Calculated properties

Within PET-MAD-S 1.6 (machine-learned potential), Cs₂AuSbBr₆ (space group P4/mmm, tetragonal) is found to have a formation energy of -1.23 eV/atom.

Within rev-vdW-DF2, CdCl₂ (space group R-3m, rhombohedral) (+3% shear strain between [1-100] and [0001]) is found to have a lowest zone-center optical phonon frequency (negative if imaginary) of 124.8 1/cm.

Within PBE, NiAl5 (space group P4/mmm) is found to have an electronic DOS in a window of about ±0.2 eV centered on the Fermi energy of 0.394 states/eV per atom, a directionally averaged bare plasma frequency of 7.761 eV, an intraband plasma frequency ωp (E ∥ ab) of 8.434 eV, an intraband plasma energy for polarisation parallel to the c axis of 6.198 eV, a directionally averaged resistivity–mean free path product of 8.057 10⁻¹⁶ Ω m² and a basal-plane ρλ of 7.099 10⁻¹⁶ Ω m².

TaW₂ (space group Fmmm, orthorhombic) (+1.2% biaxial strain in the (001) plane) was studied in PBE, where its electronic DOS in a window of about ±0.2 eV centered on the Fermi energy equals 0.473 states/eV per atom, its ⟨vF⟩ equals 7.236 10⁵ m/s, its strain energy Es equals 5.845 meV per atom and its average in-plane stress (tensile positive) equals 4.534 GPa.

Within LDA, CoNiGe₂ (space group P2₁, monoclinic) is found to have an average volume per atom of 12.0 Å³/atom.

Within PET-OMat-S+D3(BJ) (machine-learned potential), Sn₃S₂Se₄ (space group Cm, monoclinic) is found to have an average volume per atom of 24.8 Å³/atom.

Within LDA, ZrMo₇Si₈ (space group Pmmm, orthorhombic) (on the lattice of ZrTi7Si8) is found to have an electronic DOS in a window of about ±0.4 eV centered on the Fermi energy of 0.758 states/eV per atom.

GeSi7C8 (space group P3m1) was studied in PBEsol (remark: without LO-TO splitting), where its highest optical phonon frequency at Γ equals 931 1/cm.

Within PBE, NbW₆ (space group Fmmm, orthorhombic) is found to have an average volume per atom of 16.4 Å³/atom.

Within rev-vdW-DF2, YbGePBr (space group R3m, rhombohedral) is found to have an average volume per atom of 24.9 Å³/atom.

Within PBE+U, CdMnS₂ (space group Cm, monoclinic) (+2.4% uniaxial strain along [100]) is found to have an average electron effective mass of 0.20 mₑ.

InVTe4 (space group P2/m) (+0.75% biaxial strain in the (001) plane) was studied in PBE+D3(BJ), where its magnetization M equals 0.14 μB per atom.